{"compound": "arsenopyrite iron arsenide sulfide", "system": "-4.5% biaxial strain in the (100) plane, other dimensions held", "method": "r2SCAN", "remark": "doubtful", "calculated VBM–CBM gap [eV]": 0.86, "observed": "unstrained FeAsS (P21/c): band gap 0.78 eV"}